1. monoclinic RuMoGe2 (P2_1, #4), (100)-oriented surface, 14.7 Å slab: PBE work function 4.4 eV
2. orthorhombic RuSc3C4 (Immm, #71), (100)-oriented surface, 8.2 Å slab: PBEsol work function 3.6 eV
3. hcp Hf (P63/mmc), (10-10) surface, 5.5 Å film: revPBE work function 3.9 eV; vs lab value: Hf (P63/mmc): work function = 3.9 eV (commercially pure, 0.2-3% Zr)
4. rhombohedral Mo2N (R-3m, #166), (10-11)-oriented surface, 4.9 Å slab: PBEsol work function 4.3 eV; vs lab value: Mo2N (phase not stated): work function = 5.33 eV
5. Ru (Fm-3m), (110) surface, 8.0 Å film: PBEsol work function 4.4 eV; vs lab value: Ru (P63/mmc): work function = 4.6 eV (polycrystal)
6. trigonal Al2Ni (P-3m1, #164), (11-20)-oriented surface, 5.6 Å slab: PBEsol work function 4.4 eV
7. GeBiSbTe4 (R3m), sheet, 2 layers: rev-vdW-DF2 (remark: doubtful) work function 4.5 eV
8. delafossite CoPtO2, (11-20)-oriented surface, 5.7 Å slab: PBE work function 4.9 eV
9. trigonal Ga3Pt2 (P-3m1, #164), (0001)-oriented surface, 5.3 Å slab: PBEsol work function 4.6 eV
10. alpha-VSr2O4 (I4/mmm, #139), (001)-oriented surface, 6.4 Å slab: revPBE work function 1.2 eV
11. monoclinic MoSeTe (P2_1/m, #11), two-dimensional (2D) nanosheet, 5-layer stack: PBE+D3(BJ) work function 4.6 eV
12. orthorhombic CuSrO2 (Cmcm, #63), (001)-oriented surface, 6.0 Å slab: PBE work function 3.4 eV
13. orthorhombic Ta2AsP (Imm2, #44), (010)-oriented surface, 6.8 Å slab: PBE work function 4.7 eV
14. monoclinic Ti2SiGe (C2/m, #12), (010)-oriented surface, 3.6 Å slab: PW91 work function 3.8 eV
15. RuCoCuAl3 (Amm2), (010) surface, 4.1 Å film: PBEsol work function 4.8 eV
16. CdSiS3 (P3m1), sheet, 2 layers: r2SCAN+D3(BJ) (remark: doubtful) work function 5.0 eV